[r2SCAN-D4/SMD//B3LYP-D4] hydrolytic cleavage of the silicon–nitrogen bond of the SiCN model compound Si(CH2SiH3)(OH)2-NHSiH3 facilitated by aqueous NH3, 3 extra explicit H2O, [etchant] = 1 M, associative pathway (remark: this method missed its lab check; the change with temperature is unreliable; ωB97M-V's Si-N barriers are far below those from measured etch rates): log10 of the Eyring rate per bond in s⁻¹ (80 °C, 1 mol/L of etchant) = 2.1
[HSE06-D3(BJ)//r2SCAN+rVV10] amorphous Si2N2O surface with 1.7 NH2/nm², 3.4 OH/nm² and 3.4 NH/nm², etch step (*NH)(*O)SiF2 + HF(g) + H2O(g) → (*NH)SiF3 + *OH + H2O(g) (HF breaking the Si-O back bond, with H2O as the proton's relay; once the site has reacted with 1 HF), Si site (starting bonds F 1.58, F 1.60, O 1.62, N 1.68 Å) whose 1.62 Å bond is broken, cell area 1.18 nm² (remark: its edge-sharing tetrahedra may be unusually reactive; one patch of a glass that a learned potential made; one site of one small amorphous model; the surface is metastable, as it has a lower form): theoretical gap of the thin slab with its surface states (after the step, with any gaseous product gone) = 5.21 eV, highest occupied level of the slab (after the step, with any gaseous product gone, relative to vacuum) = -6.75 eV, lowest unoccupied level of the slab (after the step, with any gaseous product gone, relative to vacuum) = -1.54 eV
[r²SCAN] amorphous oxide of In and Zn in the atomic ratio 1:2, O atom (bonded to 2 In and 2 Zn; 2.60 Å from the defect) at an O vacancy with two H 4.1 and 4.2 Å away (charge 0; as two H on metals; the missing O was bonded to 4 In; the metals nearest to the vacant site are In at 2.3 Å, In at 2.6 Å, In at 2.6 Å, In at 2.8 Å and Zn at 3.0 Å) (remark: such values missed their lab check; a learned potential made the glass; the sign means little, as η is near 1): quadrupole coupling C_Q of ¹⁷O = -2.62 MHz, field-gradient asymmetry η = 0.97
[rev-vdW-DF2] SiBrCH3 adsorbate on a Mo/Si-terminated (110) slab of tetragonal MoSi2 (remark: some starts fell apart, so it may be short-lived): shortest bond from adsorbate Si to surface Si = 2.33 Å, shortest bond from adsorbate Si to surface Mo = 2.51 Å, shortest bond from adsorbate Br to surface Mo = 2.79 Å, C-H bond length within the adsorbate = 1.10 Å, C-Si bond length within the adsorbate = 1.89 Å, Si-Br bond length within the adsorbate = 2.52 Å
[rev-vdW-DF2] Al(C2H5)3(ads) on θ-CuAl2(001) (Al-term., 6.2 I/nm² preadsorbed), lateral cell area: 1.46 nm²: net Bader charge on the adsorbate = -0.05 e, work function change on adsorption = 0.19 eV, highest harmonic wavenumber of the adsorbate = 2981 cm-1
[PBEsol ΔSCF on HSE06 geometries] SiO2 on 4H-SiC(0001) and (000-1), C atom (bonded to 4 Si at 1.87 to 2.01 Å; 2.9 Å from the defect's centre; 1.5 Å into the 4H-SiC from the interface at the Si face (0001) of 4H-SiC) at a C vacancy (charge 0; 3.8 Å into the 4H-SiC from the interface at the Si face (0001) of 4H-SiC) in a stack (remark: atoms' shifts narrowly missed their lab check; one small model of the interface): core-level C 1s binding-energy shift (relative to the mean line inside the 4H-SiC without the defect) = 0.32 eV, initial-state part of the C 1s shift (relative to the mean line inside the 4H-SiC without the defect) = 0.48 eV, final-state (screening) part of the C 1s shift (relative to the mean line inside the 4H-SiC without the defect) = -0.16 eV
[DD-PBE0 on HSE06 geometries] monoclinic HfO2 (P21/c), F_O-Nb_Hf, charge +1, spin 1/2, on the O site with 3 Hf at a mean 2.08 Å, about C1 symmetry, nucleus: Nb with 6 O at 1.99 to 2.21 Å and 1 F at 2.22 Å, part of the defect and with the most spin (remark: transition-metal guests' couplings missed their lab check; the orbital term is left out, and may be large): axial ⁹³Nb hyperfine coupling b (A∥ = a + 2b) = -109 MHz
[r2SCAN on r2SCAN+rVV10 geometries] hydroxylated hexagonal La2O3(0001) (10.0 OH/nm²), surface O atom (bonded to H and 2 La, and to Al of the adsorbate; 0.2 Å above the adsorbate-free surface's top heavy atom) beside the adsorbed product of the step O-H* + AlCl3 → O-AlCl2* + HCl, adsorption density 0.83 nm⁻² (remark: one of several forms of this termination; the surface is metastable, as it has a lower form; the product may have lower forms; a little less sure, as it converged slowly): Bader charge of O (with the core hole, counting its charge) = -0.89 e
[r2SCAN molecular dynamics] free sheet of graphene, one impact of a neutral 25 eV F atom, incident along the normal, aimed at a point 0.1 Å from the highest C atom, on a line that passes 0.10 Å from C at the top and 1.36 Å from C at the top, slab at 0 K, depths below the host's highest atom, negative above it (remark: one trajectory, not a mean): kinetic energy of the slab (at 63.1 fs) = 7.80 eV, kinetic energy of the slab (at 103.6 fs) = 12.17 eV, kinetic energy of the slab (at 144.6 fs) = 14.20 eV
[LAK on r2SCAN geometries] amorphous oxide of Ga and Zn in the atomic ratio 1:2, Zn atom (bonded to 4 O at 1.95 to 2.05 Å), pristine, quenched model 4 (remark: such values missed their lab check; a learned potential made the glass): quadrupole coupling C_Q of ⁶⁷Zn = 25.4 MHz
[r²SCAN] amorphous oxide of Ga and Zn in the atomic ratio 1:1, O atom (bonded to 1 Ga and 3 Zn; 3.31 Å from the defect) at interstitial H (charge -1; as H on metal; nearest metals Ga at 1.5 Å, Zn at 2.8 Å, Zn at 2.9 Å, Ga at 3.1 Å and Ga at 3.2 Å) (remark: such values missed their lab check; a learned potential made the glass; usually not the lowest form at this charge): quadrupole coupling C_Q of ¹⁷O = 2.26 MHz, field-gradient asymmetry η = 0.41
[HSE06 on r2SCAN+rVV10 geometries] O-deficient, N-doped tetragonal Hf0.5Zr0.5O2 (P42/nmc) with 3.12% N on anion sites and 1.56% compensating vacancies on O sites, +2% biaxial strain relative to the polar phase's (111) plane, lowest-energy orientation for this phase, one Hf16Zr16O61N2 SQS cell (remark: not checked against measurements; the tetragonal cell is distorted, and is tetragonal only on average): theoretical band gap (counting any defect levels) = 5.2 eV